Computed values

Crystal & Space group & Case & Method & Remark & Result & observed \\
\hline
pyrite-type GeN₂ & - & at 10 GPa & hybrid DFT (HSE06) & - & calculated smallest direct gap 4.843 eV & - \\
MoGe & Pm3̄m & on the lattice of MoSi & hybrid DFT (HSE06) & without LO-TO splitting & top optical phonon 240 cm-1 & - \\
Fr₂Cs₃RbH₆ & Cm & - & TASK & doubtful & mean electron mass 0.49 m_e & - \\
Cd₂GeSe₄ & I4̄2m & +2.4% biaxial strain in the (001) plane & CAM-B3LYP+SOC & - & calculated band gap 4.56 eV & - \\
MgZrRhCu & F4̄3m & - & DFT-PBEsol & - & volume 16.0 Å³/atom & - \\
rock-salt cadmium sulfide & - & +1% uniaxial strain along [110] & DFT (r2SCAN) & - & density 5.873 g/cm³; mean distance to the nearest neighbour 2.722 Å; shortest distance from S to its first shell of neighbours 2.722 Å; longest distance from S to its first shell of neighbours 2.739 Å; mean transverse strain -0.301 % & unstrained CdS (greenockite, hexagonal, P63mc): density = 4.82 g/cm³ \\
CsLiPdF6 & P312 & - & DFT-PBEsol & without LO-TO splitting & top optical phonon 596 cm-1 & - \\
In₇Pb₂ & P3̄1m & - & HSE12s & - & calculated band gap 0.00 eV & - \\
V₃Fe & Pm3̄n & -2.25% biaxial strain in the (001) plane & AM05 & - & volume 11.7 Å³/atom & - \\
Ca₆TiS₈ & Fm3̄m & - & DFT (r2SCAN) & - & volume 23.7 Å³/atom & - \\
BeCdGe2As4 & I-4 & - & hybrid DFT (HSE06) & - & calculated smallest direct gap 1.102 eV & - \\
Ba₂Zn & C2/m & - & HISS & - & density of states within about 0.4 eV of the Fermi level 0.859 states/eV per atom & - \\
YW₂Si₂C & P4/mmm & - & PBEsol+SOC & - & volume 15.3 Å³/atom & - \\
ZrTi₂Si₂ & P4/mbm & - & PET-OMAD-S (machine-learned potential) & - & shear modulus (Hill average) 94.51 GPa; Young's modulus (Hill average) 228.8 GPa; elastic constant C11 291.0 GPa; elastic constant C12 57.42 GPa; elastic constant C13 75.62 GPa; elastic constant C33 197.4 GPa & - \\
K3Cu3As2 & R-3m & - & DFT (r2SCAN) & - & lattice constant a 5.740 Å; lattice constant c 20.54 Å; density 3.892 g/cm³; mean distance to the nearest neighbour 2.750 Å; mean distance from K to its 14 nearest neighbours 3.551 Å & - \\
MgCdTeS & Pm & - & hybrid DFT (HSE06) & doubtful: it includes the strain energy of another functional's geometry & energy of mixing from MgCdTe2 and MgCdS2 in the Pm structure 20.80 meV/atom & - \\